Relaxed structures from a DFT study of interstitial Be at the B core of the 90° Shockley partial in BAs (F-43m)

They can include metastable forms and reference structures, such as a clean host or a free molecule. Learned potentials proposed many of the starting structures, and made any amorphous part.

The defect in the dipole's cell (As288B288Be, charge +1, net moment 1 μB), relaxed in r2SCAN:
577
Lattice="16.5858 -16.6472 0.0114 18.557 16.6472 -0.0169 0 0 13.5337" pbc="T T T"
As 17.326 -14.202 0.022
B 19.234 -13.486 0.016
As 13.287 -11.446 0.016
As 19.149 -11.416 0.013
B 15.238 -10.739 0.017
B 21.064 -10.694 0.006
As 9.283 -8.688 0.015
As 15.204 -8.657 0.014
As 21.039 -8.64 0.007
B 17.161 -7.965 0.013
As 17.182 -5.889 0.014
As 22.989 -5.907 0.002
B 24.935 -5.254 0.017
B 7.258 -5.185 0.009
B 13.266 -5.182 0.01
B 19.144 -5.2 0.01
As 24.97 -3.203 0.025
As 13.35 -3.095 0.01
As 19.229 -3.126 0.011
B 3.216 -2.432 0.021
B 15.361 -2.416 0.013
B 21.201 -2.446 0.002
As 15.583 -0.342 0.023
B 0.993 0.359 0.035
B 6.74 0.407 0.049
B 17.565 0.352 0.009
As 17.795 2.424 0.012
As 30 2.369 0.014
As 12.047 2.55 0.029
B 25.828 3.007 0.022
B 19.785 3.117 0.009
B 31.94 3.124 0.009
B 13.991 3.173 0.016
As 25.849 5.125 0.008
As 14.071 5.226 0.01
As 19.889 5.192 0.008
B 27.841 5.837 0.002
B 16.018 5.901 0.008
B 21.874 5.871 0.009
As 10.251 7.983 -0.006
As 16.051 7.963 0.006
As 21.905 7.957 0.006
B 12.192 8.637 0.011
B 23.876 8.646 0.008
B 17.994 8.658 0.003
As 12.185 10.676 0.024
As 17.976 10.729 0.001
As 23.858 10.743 0
B 14.107 11.374 -0.006
B 19.915 11.429 0.001
As 19.837 13.505 0.001
B 15.947 14.178 -0.008
B 26.915 -2.583 0.089
As 2.988 -0.34 0.054
B 11.601 0.561 0.303
As 27.222 -0.585 0.358
B 9.947 0.517 0.964
As 29.488 -0.555 1.547
As 9.278 2.615 1.548
As 10.318 -3.031 1.594
B 7.355 5.983 1.641
As 14.408 -14.217 1.711
B 16.332 -13.499 1.713
As 16.235 -11.428 1.708
As 22.032 -11.378 1.69
B 12.257 -10.789 1.707
B 18.169 -10.726 1.705
As 12.238 -8.679 1.7
As 18.136 -8.655 1.703
As 23.929 -8.634 1.677
B 8.292 -7.977 1.708
B 14.212 -7.973 1.707
B 20.077 -7.957 1.701
B 25.874 -7.996 1.695
As 25.874 -5.967 1.704
As 8.293 -5.853 1.695
As 14.234 -5.88 1.708
As 20.097 -5.893 1.701
B 27.808 -5.322 1.743
B 16.215 -5.195 1.707
B 22.046 -5.212 1.697
B 10.284 -5.146 1.651
As 4.238 -3.112 1.717
As 16.301 -3.116 1.711
As 22.118 -3.146 1.699
B 29.706 -2.581 1.691
B 24.071 -2.487 1.711
B 6.207 -2.391 1.728
B 12.398 -2.364 1.688
B 18.29 -2.426 1.703
As 18.489 -0.353 1.697
As 24.246 -0.405 1.687
B 20.492 0.339 1.677
B 33.235 0.345 1.688
B 14.709 0.368 1.723
As 14.903 2.442 1.705
As 20.747 2.408 1.693
As 3.625 2.474 1.703
B 28.873 2.975 1.701
B 16.865 3.128 1.703
B 22.784 3.07 1.695
B 5.503 3.212 1.679
B 11.178 3.289 1.707
As 28.829 5.112 1.693
As 16.965 5.199 1.699
As 22.859 5.161 1.696
As 11.194 5.309 1.699
B 24.861 5.825 1.712
B 13.138 5.929 1.701
B 18.928 5.891 1.698
As 24.878 7.945 1.699
As 13.156 7.971 1.704
As 18.965 7.966 1.696
B 15.089 8.655 1.698
B 20.926 8.659 1.696
As 15.072 10.712 1.697
As 20.909 10.742 1.694
B 16.994 11.417 1.693
B 22.866 11.447 1.695
As 16.919 13.485 1.687
B 18.831 14.199 1.69
As 18.619 16.29 1.697
As 27.806 -3.297 1.78
As 5.983 -0.296 1.813
As 12.751 -0.292 1.761
B 3.922 0.404 1.76
As 26.743 2.309 1.76
B 26.217 0.279 1.887
Be 8.304 0.632 2.228
As 9.973 -0.366 3.178
B 9.415 -2.382 3.324
As 32.28 -0.383 3.348
B 30.243 0.303 3.327
B 8.312 3.349 3.301
As 8.321 5.354 3.326
As 17.326 -14.201 3.404
B 19.233 -13.482 3.408
As 13.281 -11.454 3.397
As 19.146 -11.417 3.398
B 15.234 -10.745 3.398
B 21.064 -10.711 3.392
As 9.281 -8.693 3.398
As 15.203 -8.663 3.397
As 21.036 -8.654 3.391
B 11.251 -7.965 3.388
B 17.16 -7.968 3.395
B 22.967 -7.971 3.378
As 17.183 -5.893 3.395
As 22.973 -5.931 3.388
As 11.263 -5.849 3.373
B 24.915 -5.306 3.39
B 13.256 -5.169 3.401
B 19.143 -5.2 3.393
B 7.312 -5.134 3.397
As 24.934 -3.284 3.397
As 30.639 -3.204 3.408
As 13.32 -3.074 3.413
As 19.229 -3.128 3.393
As 7.298 -2.999 3.398
B 3.198 -2.433 3.399
B 15.347 -2.41 3.407
B 21.193 -2.442 3.39
As 21.369 -0.368 3.382
As 2.965 -0.34 3.413
As 15.561 -0.337 3.442
B 23.331 0.294 3.374
B 0.99 0.36 3.392
B 17.567 0.353 3.41
As 17.8 2.425 3.394
As 23.719 2.356 3.416
As 29.966 2.377 3.377
As 12.037 2.487 3.39
As 6.437 2.612 3.402
B 13.986 3.146 3.395
B 19.791 3.115 3.387
B 31.924 3.113 3.378
As 25.843 5.118 3.427
As 14.066 5.212 3.392
As 19.894 5.193 3.387
B 27.839 5.829 3.394
B 16.015 5.893 3.39
B 21.88 5.874 3.387
B 10.251 5.982 3.383
As 10.253 8.006 3.388
As 16.047 7.957 3.389
As 21.914 7.966 3.385
B 12.197 8.643 3.399
B 17.991 8.655 3.388
B 23.892 8.663 3.388
As 12.189 10.674 3.415
As 17.972 10.727 3.385
As 23.886 10.774 3.383
B 14.103 11.387 3.395
B 19.91 11.426 3.384
As 19.827 13.501 3.38
B 15.939 14.181 3.377
B 26.84 -2.595 3.477
B 11.867 0.408 3.454
B 25.815 3 3.466
B 6.93 0.611 3.648
As 26.555 -0.589 3.722
B 8.619 0.579 4.415
As 9.194 2.551 4.933
As 24.257 -0.548 4.992
B 7.359 5.977 5.045
As 14.39 -14.221 5.091
B 16.322 -13.507 5.095
As 16.229 -11.433 5.092
As 22.029 -11.371 5.095
B 12.279 -10.757 5.089
B 18.164 -10.732 5.091
As 12.253 -8.663 5.081
As 18.131 -8.662 5.089
As 23.931 -8.634 5.071
B 8.289 -7.982 5.091
B 14.22 -7.965 5.087
B 20.07 -7.967 5.084
B 25.872 -7.98 5.088
As 25.872 -5.951 5.095
As 8.292 -5.862 5.089
As 14.241 -5.879 5.087
As 20.087 -5.906 5.085
B 27.808 -5.302 5.116
B 10.28 -5.158 5.078
B 16.22 -5.195 5.087
B 22.03 -5.234 5.08
As 27.794 -3.271 5.142
As 22.089 -3.183 5.082
As 4.225 -3.124 5.081
As 10.31 -3.052 5.071
As 16.31 -3.119 5.09
B 24.028 -2.564 5.079
B 29.658 -2.502 5.089
B 6.168 -2.378 5.075
B 12.351 -2.361 5.128
B 18.295 -2.425 5.085
As 18.494 -0.351 5.093
As 29.471 -0.41 5.068
As 5.824 -0.289 5.145
B 20.47 0.346 5.075
B 33.217 0.343 5.057
B 3.865 0.384 5.099
As 26.981 2.338 5.148
As 14.891 2.441 5.097
As 20.73 2.415 5.084
As 3.625 2.469 5.089
B 16.863 3.124 5.085
B 22.748 3.093 5.084
B 28.951 3.077 5.095
B 5.499 3.231 5.107
B 11.136 3.189 5.068
As 11.178 5.249 5.068
As 16.965 5.198 5.083
As 22.847 5.175 5.084
As 28.877 5.164 5.082
B 24.846 5.847 5.096
B 13.124 5.906 5.083
B 18.929 5.887 5.08
As 13.148 7.956 5.088
As 18.965 7.963 5.078
As 24.871 7.954 5.085
B 15.086 8.643 5.08
B 20.925 8.654 5.078
As 15.072 10.699 5.079
As 20.906 10.737 5.074
B 16.993 11.419 5.076
B 22.86 11.439 5.073
As 16.921 13.492 5.073
B 18.837 14.201 5.072
As 18.629 16.292 5.063
B 14.598 0.372 5.151
As 12.529 -0.269 5.264
B 27.514 0.299 5.27
As 8.671 -0.271 6.424
B 9.139 -2.341 6.669
As 21.403 -0.371 6.746
B 23.42 0.3 6.717
B 30.39 0.294 6.75
B 8.341 3.264 6.67
As 8.321 5.295 6.719
As 17.324 -14.204 6.789
B 19.232 -13.492 6.791
As 13.285 -11.448 6.784
As 19.147 -11.42 6.783
B 15.235 -10.74 6.785
B 21.061 -10.696 6.781
As 9.282 -8.692 6.785
As 15.203 -8.659 6.782
As 21.035 -8.644 6.777
B 11.257 -7.978 6.773
B 17.159 -7.965 6.781
B 22.969 -7.958 6.765
As 11.277 -5.874 6.76
As 17.18 -5.89 6.782
As 22.981 -5.916 6.773
B 24.924 -5.27 6.788
B 7.258 -5.18 6.776
B 13.267 -5.184 6.779
B 19.142 -5.2 6.778
As 24.956 -3.229 6.79
As 30.636 -3.21 6.77
As 7.193 -3.086 6.771
As 13.351 -3.098 6.785
As 19.226 -3.126 6.779
B 26.885 -2.596 6.849
B 3.22 -2.429 6.787
B 15.362 -2.417 6.781
B 21.193 -2.444 6.771
As 32.339 -0.375 6.759
As 3.006 -0.338 6.818
As 15.583 -0.343 6.797
B 0.999 0.357 6.79
B 6.744 0.406 6.827
B 17.562 0.352 6.776
As 17.794 2.424 6.78
As 23.736 2.363 6.75
As 29.993 2.366 6.785
As 6.486 2.498 6.773
As 12.069 2.558 6.798
B 25.818 3 6.791
B 19.782 3.117 6.775
B 31.933 3.122 6.778
B 14.004 3.182 6.779
As 25.845 5.12 6.778
As 14.079 5.232 6.778
As 19.889 5.192 6.775
B 27.838 5.832 6.772
B 16.022 5.906 6.774
B 21.873 5.872 6.776
B 10.249 5.954 6.756
As 10.252 7.985 6.761
As 16.054 7.967 6.773
As 21.905 7.958 6.773
B 12.192 8.643 6.78
B 23.876 8.648 6.775
B 17.996 8.661 6.77
As 12.182 10.683 6.793
As 17.977 10.733 6.768
As 23.859 10.745 6.769
B 14.103 11.384 6.763
B 19.916 11.432 6.767
As 19.84 13.509 6.765
B 15.939 14.183 6.762
As 27.079 -0.595 7.061
B 11.61 0.575 7.068
B 9.957 0.574 7.755
As 9.329 2.547 8.296
As 23.931 -8.642 8.446
B 10.281 -5.133 8.419
As 10.31 -3.013 8.364
As 29.452 -0.522 8.376
As 24.212 -0.407 8.447
B 20.464 0.341 8.448
B 7.358 5.974 8.411
As 14.408 -14.218 8.477
B 16.331 -13.501 8.479
As 16.235 -11.429 8.475
As 22.036 -11.389 8.459
B 12.256 -10.791 8.476
B 18.169 -10.728 8.473
As 12.238 -8.682 8.469
As 18.135 -8.657 8.471
B 8.29 -7.973 8.475
B 14.211 -7.974 8.475
B 20.075 -7.958 8.469
B 25.874 -8 8.464
As 25.874 -5.973 8.471
As 14.233 -5.88 8.477
As 20.094 -5.895 8.469
As 8.292 -5.847 8.464
B 27.803 -5.31 8.512
B 16.213 -5.196 8.475
B 22.042 -5.215 8.465
As 27.8 -3.281 8.541
As 4.244 -3.108 8.482
As 16.298 -3.116 8.48
As 22.111 -3.149 8.466
B 29.698 -2.552 8.467
B 24.062 -2.493 8.475
B 6.199 -2.368 8.493
B 12.39 -2.355 8.453
B 18.285 -2.426 8.472
As 18.473 -0.352 8.47
As 12.735 -0.285 8.538
B 33.242 0.345 8.451
B 3.966 0.38 8.526
B 14.698 0.367 8.496
As 26.737 2.298 8.524
As 14.901 2.442 8.474
As 20.737 2.41 8.463
As 3.635 2.458 8.471
B 28.873 2.967 8.471
B 16.863 3.128 8.472
B 22.775 3.075 8.462
B 5.51 3.202 8.453
B 11.178 3.313 8.456
As 28.828 5.106 8.463
As 16.965 5.199 8.467
As 22.855 5.163 8.465
As 11.206 5.316 8.462
B 24.859 5.825 8.479
B 13.143 5.94 8.466
B 18.928 5.891 8.465
As 24.877 7.946 8.467
As 13.16 7.977 8.47
As 18.965 7.967 8.463
B 15.091 8.661 8.464
B 20.925 8.66 8.462
As 15.073 10.716 8.462
As 20.91 10.744 8.46
B 16.996 11.422 8.459
B 22.865 11.452 8.461
As 16.921 13.489 8.453
B 18.834 14.2 8.455
As 18.627 16.291 8.457
As 6.029 -0.269 8.618
B 26.172 0.275 8.647
As 9.851 -0.242 9.786
B 8.342 3.289 10.013
B 22.968 -7.976 10.143
As 11.26 -5.842 10.138
B 9.401 -2.302 10.06
As 21.348 -0.369 10.144
As 32.314 -0.377 10.129
B 23.299 0.298 10.119
B 30.311 0.303 10.094
As 29.981 2.371 10.144
As 12.027 2.484 10.142
B 31.931 3.116 10.145
As 8.329 5.31 10.079
B 10.25 5.974 10.145
As 23.886 10.779 10.149
B 19.91 11.426 10.15
As 19.83 13.501 10.146
B 15.945 14.184 10.145
As 17.33 -14.204 10.169
B 19.236 -13.487 10.169
As 13.285 -11.453 10.165
As 19.148 -11.421 10.163
B 15.236 -10.744 10.165
B 21.066 -10.714 10.156
As 9.28 -8.691 10.164
As 15.204 -8.663 10.164
As 21.036 -8.658 10.157
B 11.25 -7.961 10.154
B 17.16 -7.968 10.162
As 17.182 -5.893 10.163
As 22.974 -5.936 10.153
B 24.916 -5.312 10.156
B 13.253 -5.164 10.168
B 19.142 -5.2 10.16
B 7.308 -5.118 10.164
As 24.932 -3.292 10.158
As 30.643 -3.202 10.166
As 13.314 -3.068 10.177
As 19.225 -3.129 10.16
As 7.298 -2.98 10.155
B 3.199 -2.434 10.164
B 15.342 -2.408 10.175
B 21.187 -2.443 10.155
As 2.972 -0.342 10.172
As 15.552 -0.335 10.212
B 0.999 0.358 10.155
B 11.789 0.399 10.208
B 17.557 0.353 10.184
As 17.794 2.425 10.165
As 23.713 2.357 10.179
As 6.463 2.566 10.154
B 25.816 2.996 10.229
B 13.975 3.145 10.161
B 19.787 3.117 10.157
As 25.843 5.117 10.194
As 14.064 5.211 10.157
As 19.892 5.194 10.156
B 27.839 5.829 10.16
B 16.013 5.892 10.157
B 21.878 5.876 10.155
As 10.253 7.999 10.155
As 16.048 7.957 10.154
As 21.913 7.968 10.152
B 12.196 8.643 10.165
B 17.99 8.655 10.154
B 23.89 8.667 10.155
As 12.19 10.677 10.179
As 17.973 10.726 10.15
B 14.105 11.389 10.16
B 26.833 -2.596 10.251
B 6.923 0.573 10.444
As 26.554 -0.592 10.516
B 8.567 0.582 11.128
As 24.246 -0.556 11.697
As 9.186 2.531 11.687
As 12.253 -8.661 11.846
As 23.935 -8.643 11.831
B 20.072 -7.966 11.848
As 8.291 -5.855 11.85
B 22.032 -5.235 11.844
B 10.275 -5.137 11.835
As 22.088 -3.185 11.845
As 4.222 -3.127 11.848
As 10.298 -3.018 11.807
B 24.029 -2.569 11.837
B 29.67 -2.506 11.848
B 6.158 -2.374 11.844
As 29.511 -0.41 11.812
B 20.473 0.346 11.844
B 33.25 0.345 11.825
As 3.628 2.465 11.849
B 5.508 3.223 11.844
B 11.123 3.18 11.827
As 11.175 5.241 11.831
As 28.881 5.166 11.848
B 13.12 5.902 11.848
B 18.927 5.887 11.848
B 7.365 5.964 11.793
As 18.964 7.962 11.845
As 24.872 7.956 11.85
B 15.086 8.64 11.845
B 20.923 8.653 11.845
As 15.075 10.695 11.842
As 20.905 10.735 11.841
B 16.995 11.416 11.842
B 22.857 11.438 11.84
As 16.927 13.488 11.836
B 18.841 14.199 11.839
As 18.646 16.292 11.833
As 14.399 -14.221 11.858
B 16.327 -13.505 11.86
As 16.232 -11.432 11.858
As 22.032 -11.379 11.855
B 12.282 -10.755 11.855
B 18.166 -10.731 11.855
As 18.132 -8.661 11.854
B 8.289 -7.977 11.856
B 14.221 -7.963 11.853
B 25.874 -7.983 11.854
As 25.875 -5.951 11.861
As 14.24 -5.877 11.852
As 20.088 -5.906 11.851
B 27.812 -5.303 11.882
B 16.22 -5.194 11.854
As 27.804 -3.271 11.909
As 16.308 -3.119 11.856
B 12.34 -2.354 11.892
B 18.295 -2.425 11.853
As 18.495 -0.351 11.862
As 5.792 -0.289 11.914
B 3.844 0.377 11.878
B 14.579 0.373 11.917
As 26.992 2.337 11.913
As 14.88 2.439 11.862
As 20.731 2.416 11.852
B 16.856 3.123 11.855
B 22.751 3.093 11.85
B 28.96 3.079 11.857
As 16.961 5.197 11.85
As 22.848 5.176 11.85
B 24.847 5.849 11.862
As 13.148 7.953 11.852
As 12.497 -0.267 12.004
B 27.554 0.298 12.042
As 8.665 -0.297 13.124
B 9.142 -2.355 13.439
B 8.323 3.27 13.411
B 11.256 -7.973 13.536
B 22.975 -7.955 13.525
As 11.276 -5.867 13.518
As 30.646 -3.223 13.526
As 7.191 -3.094 13.53
As 21.432 -0.377 13.502
As 32.365 -0.377 13.518
B 23.479 0.3 13.472
B 30.421 0.299 13.487
As 23.754 2.367 13.512
As 6.472 2.505 13.527
As 8.316 5.301 13.48
B 10.247 5.948 13.52
